Calculated properties

## hydroxylated α-cristobalite SiO₂(101) (single silanols, 4.9 OH/nm²), band of the O-H stretch of OH bonded to Hf (one mode per cell) at the reacting site after the step Hf-O-H* + Hf(NMe2)4 → Hf-O-Hf(NMe2)3* + HNMe2 (earlier: HfCl4 binds at O-H and loses Cl as HCl, then H2O replaces the grafted group's Cl with OH, releasing HCl (three times)), 1.6 nm² cell
r2SCAN+rVV10 results
remark: the product may have lower forms
mean bond distance of the stretching bonds: 0.958 Å
Cartesian interatomic force constant along the bond: 51.3 eV/Å²

## H-doped cubic SrTiO₃ (Pm-3m) with 4.17% of the O sites substituted (2.1×10²¹ cm⁻³), periodic array of neutral dopants, at the undoped r2SCAN lattice, no spin-orbit coupling
r2SCAN results
remark: not checked against measurements
shift on doping of the fourth-lowest level into which the valence band edge splits: -0.010 eV
spectral weight of the fourth-lowest level into which the valence band edge splits: 33 %

## β-silicon nitride, complex formed by a C dopant on a Si site and a vacant N site, on the N site with 3 Si neighbours at a mean 1.73 Å, net spin 1 μB at charge +2 and 0 μB at charge +1
HISS results
remark: one charge is never the lowest (negative U); such barriers missed their lab check, and real ones can be far lower
Eb (Marcus), electron capture, q = +2: 2.28 eV
Eb,p (classical, CC diagram, q = +1 before capture): 0.09 eV
Marcus barrier height for hole trapping at the defect with charge +1: 0.09 eV

## amorphous Ga-Zn-O with Ga:Zn = 2:1, H atom (neighbours Ga at 1.56 Å (which has 3 O); nearest O at 2.75 and 2.75 Å) at an O vacancy holding two H (charge 0; as two H on metals; the missing O was bonded to 2 Ga and 1 Zn; nearest metals Ga at 2.0 Å, Zn at 2.0 Å, Ga at 2.3 Å, Ga at 3.2 Å and Ga at 3.2 Å)
HSE06 on r2SCAN geometries results
remark: such values missed their lab check, which had only other elements; a learned potential made the glass
electric quadrupole coupling constant C_Q of the ²H nucleus: 0.077 MHz
electric field gradient asymmetry parameter: 0.03

## amorphous In-Ga oxide (In:Ga = 1:5), In atom (bonded to 5 O; to 6 O without the defect; 2.19 Å from the defect) at an O vacancy (charge 0; the missing O was bonded to 1 In and 2 Ga; nearest metals Ga at 1.5 Å, Ga at 1.7 Å, In at 2.2 Å, Ga at 3.5 Å and Ga at 3.6 Å)
HSE06 on r2SCAN geometries results
remark: such values missed their lab check, which had only other elements; a learned potential made the glass
nuclear quadrupole interaction constant C_Q(¹¹⁵In): -195 MHz

## HZO (HfZrO₄) (Pc, No. 7), complex formed by a Mg dopant on a Hf site and a W dopant on a Hf site, polar orthorhombic phase, Hf and Zr in alternate (001) planes, charge -2, spin 1, about C1 symmetry, nucleus: O with 1 W at 2.02 Å and 2 Zr at 2.06 to 2.16 Å, 2.02 Å from the atom with the most spin
r2SCAN on HSE06 geometries results
¹⁷O quadrupole coupling constant: -2.58 MHz
∫(ρ↑ − ρ↓) dV over the atom's Voronoi cell: 0.068 electrons

## h-boron nitride, complex formed by a N-on-B antisite and a vacant B site, at the measured lattice, charge -2, spin 1/2, about C1 symmetry, nucleus: B with 3 N at 1.43 to 1.48 Å, 2.39 Å from the atom with the most spin
HSE06 results
remark: in a test radical the isotropic part was over 25% off the all-electron value
¹¹B Fermi contact term A_iso: -1.95 MHz
dipolar hyperfine coupling T of ¹¹B (A∥ = a_iso + 2T): 5.14 MHz

## tetragonal copper dialuminide (CuAl₂) (I4/mcm, No. 140), vacancy-mediated Sb diffusion, on Al's site, paired with a vacancy of Al
RPBE on r2SCAN geometries results
remark: not checked against measurements
impurity–vacancy binding energy (positive if attractive): 0.26 eV

## hydrogen interstitial (H_i) in amorphous Sn-Zn oxide with Sn:Zn = 1:2, Fermi level at the conduction band minimum, against ½H2
HSE06 results
remark: a learned potential made the glass; the activation energy is too high, to judge by measurements on In-Ga-Zn oxides
σ(E_f,min + Em,LR) over samples, q = +1: 0.14 eV

## CH₃OH* → CH₃O* + H* step on the (111) facet of Rh precovered with 1.3 hfac per nm², 1.57 nm² cell, hfac: hexafluoroacetylacetonate
optB88-vdW//rev-vdW-DF2 results
remark: the same calculation in rev-vdW-DF2 missed its lab check on clean surfaces' barriers; the barrier may be too high, as the path starts above the reactants' lowest state; any barrier to entering the layer is left out
apparent activation barrier, referenced to the gas-phase reactant: 0.10 eV

## amorphous mixed oxide of indium, gallium and zinc in the atomic proportions 4:1:1, O atom (bonded to 3 In and 2 Zn; 3.55 Å from the defect) at interstitial H (charge +1; as a hydroxyl; nearest metals Ga at 2.6 Å, In at 2.6 Å, In at 2.8 Å, In at 3.0 Å and In at 3.3 Å)
r2SCAN results
remark: not checked against measurements; a learned potential made the glass; the structure isn't a minimum in HSE06; includes a lasting rearrangement of the glass; without the cell's charged background, about 0.2 eV higher per unit of positive charge; with the core hole its sign may differ
initial-state O 1s core-level binding energy shift relative to the O average in the defect-free film: 0.10 eV
initial-state O 1s core-level binding energy shift relative to the same atom in the defect-free structure: 0.15 eV

## elementary step MoOCl₃* → MoCl₃* + O* on CO-covered Mo(110) with 10.7 preadsorbed CO per nm², 1.12 nm² cell
optB88-vdW//rev-vdW-DF2 results
remark: the same calculation in rev-vdW-DF2 missed its lab check on clean surfaces' barriers; an adsorbed state may be short-lived; it may split as it lands; the saddle has no imaginary mode on a rigid slab; an earlier saddle may be higher
transition-state energy relative to the adsorbed reactant: 0.08 eV

## CHOH(ads) on Ir(111) precovered with cyclopentadienyl (Cp) groups at 1.9 per nm², 1.61 nm² cell
optB88-vdW//rev-vdW-DF2 results
remark: the same calculation in rev-vdW-DF2 missed its lab check on clean surfaces; the layer has a lower arrangement that the search missed; the clean surface's cell may differ in width
change in adsorption energy relative to the clean surface (positive = weaker binding): 0.14 eV

## amorphous mixed oxide of indium, gallium and zinc in the atomic proportions 2:1:3, O atom (bonded to 2 In and 1 Zn; 2.73 Å from the defect) at interstitial H (charge -1; as H on metal; nearest metals In at 1.9 Å, In at 2.5 Å, In at 2.5 Å, Zn at 2.5 Å and Ga at 2.7 Å)
LAK on r2SCAN geometries results
remark: such values missed their lab check; a learned potential made the glass; usually not the lowest form at this charge
¹⁷O quadrupole coupling constant (C_Q): 4.32 MHz

## wurtzite zinc oxide, Bi dopant on a Zn site, net spin 0 μB at charge +3 and 1 μB at charge +2
HSE06 results
generalized coordinate change ΔQ, charge states +3/+2: 6.15 amu^½ Å
max. atomic displacement, +3/+2: 0.65 Å

## monoclinic HfO₂(001) after fluorination, with 7.6 F atoms/nm² in bridge sites, surface Hf atom (bonded to 4 O and 2 F, and to O of the adsorbate; 1.1 Å below the adsorbate-free surface's top heavy atom; one of 2 alike) beside intact adsorbed Mo(CO)6, coverage 0.95 per nm²
r2SCAN on r2SCAN+rVV10 geometries results
remark: one of several forms of this termination; the surface is metastable, as it has a lower form
Bader atomic charge q(Hf) in the electronic ground state: 2.65 e
Hf Bader charge (core-hole state, incl. hole charge): 2.82 e

## alpha-quartz germanium dioxide, complex formed by a Hf dopant on a Ge site and a Si dopant on a Ge site, charge +1, spin 1/2, about C1 symmetry, nucleus: Ge with 4 O at 1.73 to 1.74 Å, 4.4 Å from the atom with the most spin
HSE06 results
remark: HSE06, which gave the structure, may spread the hole too far
⁷³Ge quadrupolar coupling constant: 10.1 MHz
asymmetry parameter η: 0.85
∫(ρ↑ − ρ↓) dV over the atom's Voronoi cell: -0.001 electrons
PAW-sphere p spin population of the atom: -0.001 electrons
d-orbital spin population in the atom's PAW sphere: 0.001 electrons

## 4H-silicon carbide, complex formed by H at an interstitial site and O at an interstitial site, net spin 1 μB at charge 0 and 0 μB at charge -1, in a metastable form at charge 0
HSE06 results
remark: one charge is never the lowest (negative U)
transition level ε(0/−) measured from the VBM: 0.72 eV
transition level ε(0/−) measured down from the CBM: 2.42 eV

## aqueous reaction Cl2 + Si2H6 → SiH3Cl + SiH3Cl, undissociated molecules at 1 mol/L in pure water, no explicit solvent
r2SCAN-D4/SMD//B3LYP-D4 results
remark: checked against only a few measurements
ΔrG(25 °C): -354.2 kJ mol⁻¹

## cubic carbon (C) (Fd-3m, No. 227), nitrogen-vacancy (NV) center, net spin 2 μB at charge -1 and 1 μB at charge -2
DD-r2SCAN results
remark: such barriers missed their lab check, and real ones can be far lower
Eb (Marcus), electron capture, q = -1: 0.36 eV

## orthorhombic zirconium disilicide (ZrSi₂) (Cmcm, No. 63), vacancy-mediated Fe diffusion, on Zr's site, paired with a vacancy of Zr, axes c < a < b
RPBE on r2SCAN geometries results
remark: not checked against measurements; activation energies built on it missed their lab check
migration barrier Em (∥ [100]): 3.32 eV
in-plane (010) migration barrier, upper bound: 3.41 eV
upper bound on the migration barrier for three-dimensional diffusion: 4.81 eV
peak energy of the highest impurity–vacancy exchange step, measured from the most strongly bound impurity–vacancy pair: 2.18 eV

## am-Al₂O₃ with a surface OH concentration of 7.2 per nm², O atom (bonded to C and Si; accepting an H bond from N, accepting an H bond from O) of intact adsorbed (3-aminopropyl)triethoxysilane, coverage 0.45 per nm²
r2SCAN ΔSCF on r2SCAN+rVV10 geometries results
remark: not checked against measurements; one small patch, and a learned potential made the glass; the surface is metastable, as it has a lower form
core-level O 1s binding-energy shift (relative to O bonded to C and Si in gaseous APTES): 0.35 eV
initial-state part of the O 1s shift (relative to O bonded to C and Si in gaseous APTES): 1.19 eV
final-state (screening) part of the O 1s shift (relative to O bonded to C and Si in gaseous APTES): -0.84 eV

## gaseous Hf(CH2SiMe3)Cl3, name: trichloro(trimethylsilylmethyl)hafnium
binary-encounter-Bethe (BEB) theory on G0W0 levels//ωB97X-D3(BJ) results
remark: not checked against measurements
electron-impact total ionization cross section (TICS) at 12 eV: 0.523 Å²
electron-impact total ionization cross section (TICS) at 15 eV: 4.12 Å²
electron-impact total ionization cross section (TICS) at 20 eV: 11.7 Å²
electron-impact total ionization cross section (TICS) at 30 eV: 21.7 Å²
electron-impact total ionization cross section (TICS) at 50 eV: 29.1 Å²
electron-impact total ionization cross section (TICS) at 70 eV: 30.3 Å²

## the second intermediate in the aqueous cleavage of the Si-N bond of SiCl(OH)2-NHSiH3 (a cluster model of nitride with leftover Cl) by H2F3⁻, 3 further explicit waters, etchant at 1 mol/L, associative path; at this point: adduct
B3LYP-D4/C-PCM results
interatomic distance r(Si-N) for the bond to the departing group: 1.932 Å
interatomic distance between Si and F in the new bond: 1.635 Å
angle between the newly bound group and the leaving group at the reaction center: 88 °

## AlSb (F-43m) with Te on 1.56% of the Sb sites (2.7×10²⁰ cm⁻³), periodic array of neutral dopants, at the undoped r2SCAN+rVV10 lattice, no spin-orbit coupling
TASK on r2SCAN geometries results
remark: not checked against measurements
number of free electrons per dopant atom: 1

## bare hexagonal La2O3(0001), band of the rock of CH3 bonded to Si (the higher in wavenumber of 2 such; 2 modes per cell) at the reacting site after the step SiMe3(NMe2) → SiMe3* + NMe2*, 1.2 nm² cell
r2SCAN+rVV10 results
remark: such values missed their lab check in r2SCAN+rVV10; the product may have lower forms
harmonic freq. (intensity-weighted avg.): 850 cm⁻¹
harmonic vibrational frequency upon H-to-D isotopic substitution: 734 cm⁻¹

## amorphous mixed oxide of indium, gallium and zinc in the atomic proportions 10:1:1, In atom (bonded to 6 O at 2.06 to 2.48 Å), defect-free, quenched sample 6
r2SCAN with semicore states results
remark: such values missed their lab check, which had only other elements; a learned potential made the glass
nuclear quadrupole interaction constant C_Q(¹¹⁵In): 354 MHz

## InGaZnO₄ (amorphous), O atom (bonded to 2 In, 1 Ga and 1 Zn; 2.53 Å from the defect) at an O vacancy holding one H (charge -1; as H on metal; the missing O was bonded to 2 In and 1 Zn; nearest metals In at 1.8 Å, In at 1.9 Å, Zn at 2.2 Å, Ga at 2.8 Å and Ga at 3.0 Å)
r2SCAN results
remark: such values missed their lab check; a learned potential made the glass; the structure isn't a minimum in HSE06; it may ionize in a larger cell; metals trap two of the electrons, and in HSE06 such forms are almost never as stable as charge +1
¹⁷O quadrupole coupling constant (C_Q): 2.97 MHz
electric field gradient asymmetry parameter: 0.69

## MgZn3Se4 (P-43m), interstitial Cr, an ordered alloy
HSE06 results
remark: a lower state may be missing; a further charge may be stable; this method missed its lab check
most positive stable charge: 2 e
lowest stable defect charge state: 0.00 e

## aqueous conversion of [Ti(C3H2O4)2(OH)(H2O)]⁻ (octahedral, singlet, ligand bound by 4 carboxyl O) to [TiO(C3H2O4)(C3H3O4)]⁻ (square pyramidal, singlet, ligand bound by 4 carboxyl O, protonated at carboxyl O), balanced by liquid water; ligand, in any protonation state: malonate
PBE0-D3(BJ)/SMD//B3LYP-D4 with no outer waters results
remark: not checked against measurements
standard Gibbs free energy change at 25 °C: 20.4 kJ mol⁻¹

## bilayer of PtSSe (S-Pt-Se from the bottom) with its upper layer shifted 5/12 of the cell's long diagonal from AbC CaB stacking, sites lettered from the bottom, anions in capitals, AbC AbC is at 1/3
r2SCAN+rVV10 results
remark: not checked against measurements
total energy referenced to the AbC AbC stacking order: 19.03 meV per unit cell
interlayer gap Δz between the interfacial atomic planes: 2.974 Å
potential step ΔV (upper minus lower vacuum): 1242.9 mV

## the reaction SiHCl3* → SiCl3* + H* on Si-terminated PtSi(011) (axes b < a < c) precovered with 17.7 Pt per nm², 1.58 nm² cell
RPBE//rev-vdW-DF2 results
remark: an adsorbed state may be short-lived; it may split as it lands; the saddle is mainly another motion than the bond's breaking; the reactant is unbound in this method, so this means little
transition-state energy relative to the adsorbed reactant: 0.03 eV